Simulation summary

## Cs3KMoWO8 (P3m1)
PBEsol results
formation enthalpy: -2.2 eV/atom

## orthorhombic Sc4Ag4Al3In (Imm2)
r2SCAN+SOC results
formation enthalpy: -0.4 eV/atom

## trigonal Nb3Al3Si2C4 (P-3m1)
PBEsol results
formation enthalpy: -0.2 eV/atom

## orthorhombic CuPd2Al4 (Cmmm)
r2SCAN+SOC results
formation enthalpy: -0.6 eV/atom

## CaYPd4In2 (P-6m2)
PBEsol results
formation enthalpy: -0.7 eV/atom

## monoclinic Cu2InGaO4 (P2/m)
MS0 results
formation enthalpy: -1.3 eV/atom

## monoclinic LaThN2I (P21/m)
r2SCAN+SOC results
formation enthalpy: -1.9 eV/atom

## rhombohedral BeCd2ZnTe4 (R3m)
r2SCAN results
formation enthalpy: -0.5 eV/atom

## AlSiTe3 (P-31m)
rVV10 results
formation enthalpy: -0.2 eV/atom

## rhombohedral Rb3YCl6 (R-3)
AM05 results
remark: doubtful: it includes the strain energy of another functional's geometry
formation enthalpy: -2.1 eV/atom

## tetragonal Cd2SiGeN4 (I-4)
vdW-DF3-opt1 results
formation enthalpy: -0.4 eV/atom

## orthorhombic Zr5Cd (Cmmm)
r2SCAN results
formation enthalpy: 0.0 eV/atom

## cubic MnRuPtAl (F-43m)
PBEsol results
formation enthalpy: -0.5 eV/atom

## tetragonal MgSb2 (I4122)
r2SCAN results
formation enthalpy: -0.3 eV/atom

## orthorhombic Ca2PtP (Amm2)
LDA results
formation enthalpy: -1.1 eV/atom

## orthorhombic TiMoPtAl (Pmmm)
HSE06 results
remark: doubtful: it includes the strain energy of another functional's geometry
formation enthalpy: -0.7 eV/atom

## monoclinic VAu (P21/m)
PET-OMAD-S (machine-learned potential) results
formation enthalpy: 0.0 eV/atom

## orthorhombic Ta3Mn3Ir3Al2Tl (Imm2)
r2SCAN results
formation enthalpy: -0.3 eV/atom

## orthorhombic Ga2AlN2P (Imm2)
r2SCAN results
formation enthalpy: -0.6 eV/atom

## trigonal Ta2TiWC2 (P3m1)
LDA results
remark: doubtful: it includes the strain energy of another functional's geometry
formation enthalpy: -0.5 eV/atom

## tetragonal Cu2AuZn3 (P4/mmm)
PBEsol results
formation enthalpy: -0.1 eV/atom

## monoclinic Cu2Al2Se3Te (C2)
PET-MAD-S 1.6 (machine-learned potential) results
formation enthalpy: -0.7 eV/atom

## orthorhombic ScGaAl (Pmma)
HSE06 results
formation enthalpy: -0.6 eV/atom

## tetragonal TaW3 (P4/mmm)
PET-MAD-S 1.6 (machine-learned potential) results
formation enthalpy: -0.1 eV/atom